Computed values

Crystal, Case, Theory, Remark, Harmonic wavenumber [cm-1]
clean Si(111)-2×2 with adatoms, "band of the twist of SiH2 bonded to Cl and Si (one mode per cell) at the reacting site after the step SiH2Cl2(g) → SiH2Cl* + Cl* (at an adatom and the nearest rest atom (bare Si and bare Si)), 1.5 nm² cell", rev-vdW-DF2, the product may have lower forms, 656